Computed values

1. Ru₂SiTi (Fm3̄m, cubic): DFT (r2SCAN) calculated density 8.73 g/cm3, cohesive energy of the solid 6.45 eV atom⁻¹
2. SbSe2 (C2/m): r²SCAN+rVV10 calculated density 5.64 g/cm3, energy relative to the most stable decomposition products -2 meV per atom, cohesive energy of the solid 2.98 eV atom⁻¹
3. ordered CsSe₀.₅S₀.₅ (P2₁/c, monoclinic): DFT (r2SCAN) calculated density 3.58 g/cm3, energy relative to the most stable decomposition products 27 meV per atom, cohesive energy of the solid 2.82 eV atom⁻¹
4. SrZrO3 (Pnma): DFT (r2SCAN) calculated density 5.43 g/cm3, energy relative to the most stable decomposition products -38 meV per atom, cohesive energy of the solid 6.78 eV atom⁻¹; vs experiment: density 5.48 g/cm³
5. La4N (Pm-3m), no spin: DFT (r2SCAN) calculated density 6.57 g/cm3, cohesive energy of the solid 4.64 eV atom⁻¹, Fermi-level density of states 1.059 per eV per atom
6. CuFe₂O₁₂V₃ (P1̄, triclinic): r²SCAN+U calculated density 3.73 g/cm3, energy relative to the most stable decomposition products 31 meV per atom
7. Sc4CS2 (R-3m): r²SCAN+rVV10 calculated density 3.49 g/cm3, energy relative to the most stable decomposition products 68 meV per atom, cohesive energy of the solid 5.87 eV atom⁻¹, Fermi-level density of states 0.23 per eV per atom
8. AgInMg₂S₄ (I4̄2m, tetragonal): r²SCAN+rVV10 calculated density 3.55 g/cm3, energy relative to the most stable decomposition products 30 meV per atom, cohesive energy of the solid 3.82 eV atom⁻¹
9. potassium pyrotellurite (K₂Te₂O₅) (P2₁/c, monoclinic): DFT (r2SCAN) calculated density 4.26 g/cm3, energy relative to the most stable decomposition products -21 meV per atom, cohesive energy of the solid 3.76 eV atom⁻¹
10. Cd₄Ge₂Sr (Cmmm, orthorhombic): DFT (r2SCAN) calculated density 7.02 g/cm3, energy relative to the most stable decomposition products 20 meV per atom, cohesive energy of the solid 2.23 eV atom⁻¹, Fermi-level density of states 0.23 per eV per atom
11. As₈Cu₃Zr₄ (P4̄m2, tetragonal): DFT (r2SCAN) calculated density 7.22 g/cm3, energy relative to the most stable decomposition products 32 meV per atom, cohesive energy of the solid 4.56 eV atom⁻¹, Fermi-level density of states 0.32 per eV per atom
12. Br₂NbSe₂ (P1̄, triclinic): r²SCAN+rVV10 calculated density 5.23 g/cm3, energy relative to the most stable decomposition products -17 meV per atom, cohesive energy of the solid 3.93 eV atom⁻¹
13. AgScTe₂ (P4̄2₁m, tetragonal): r²SCAN+rVV10 calculated density 6.42 g/cm3, energy relative to the most stable decomposition products 18 meV per atom, cohesive energy of the solid 4.01 eV atom⁻¹
14. AlZr₂ (I4/mcm, tetragonal): DFT (r2SCAN) calculated density 5.51 g/cm3, energy relative to the most stable decomposition products 47 meV per atom, cohesive energy of the solid 5.35 eV atom⁻¹, Fermi-level density of states 0.94 per eV per atom; vs experiment: AlZr2 (phase not stated): density 5.654 g/cm³ (X-ray density)
15. Ga₁₆Rh₇Ti₆ (Fm3̄m, cubic): DFT (r2SCAN) calculated density 8.02 g/cm3, energy relative to the most stable decomposition products 65 meV per atom, cohesive energy of the solid 4.44 eV atom⁻¹, Fermi-level density of states 0.48 per eV per atom
16. LiTl (Pm3̄m, cubic): DFT (r2SCAN) calculated density 8.57 g/cm3, energy relative to the most stable decomposition products -26 meV per atom, cohesive energy of the solid 2.08 eV atom⁻¹, Fermi-level density of states 0.33 per eV per atom
17. Ta3Sn (Pm-3n), no spin: DFT (r2SCAN) calculated density 14.82 g/cm3, cohesive energy of the solid 6.87 eV atom⁻¹, Fermi-level density of states 1.207 per eV per atom
18. O₁₁Ta₂W₂ (R3̄m, rhombohedral): r²SCAN+rVV10 calculated density 6.53 g/cm3, energy relative to the most stable decomposition products 60 meV per atom, cohesive energy of the solid 6.93 eV atom⁻¹
19. Ge₄Hf₂Ti₃ (P2₁/c, monoclinic): DFT (r2SCAN) calculated density 8.70 g/cm3, energy relative to the most stable decomposition products -57 meV per atom, cohesive energy of the solid 5.53 eV atom⁻¹, Fermi-level density of states 0.60 per eV per atom
20. HfSiS (P4/nmm): DFT (r2SCAN) calculated density 7.94 g/cm3, energy relative to the most stable decomposition products -74 meV per atom, cohesive energy of the solid 5.92 eV atom⁻¹, Fermi-level density of states 0.12 per eV per atom
21. CaH₅Sc (C2/c, monoclinic): DFT (r2SCAN) calculated density 2.14 g/cm3, energy relative to the most stable decomposition products 34 meV per atom, cohesive energy of the solid 3.14 eV atom⁻¹
22. C40 TaSi2 (P6422): DFT (r2SCAN) calculated density 9.11 g/cm3, energy relative to the most stable decomposition products -104 meV per atom, cohesive energy of the solid 6.22 eV atom⁻¹, Fermi-level density of states 0.31 per eV per atom; vs experiment: density 9140 kg/m³ (C40)
23. cadmium carbodiimide (CdCN₂) (R3̄m, rhombohedral): DFT (r2SCAN) calculated density 4.80 g/cm3, energy relative to the most stable decomposition products -12 meV per atom, cohesive energy of the solid 4.58 eV atom⁻¹
24. Bi₃Ca₄LaO (P3̄1m, trigonal): DFT (r2SCAN) calculated density 6.23 g/cm3, cohesive energy of the solid 3.92 eV atom⁻¹, Fermi-level density of states 0.043 per eV per atom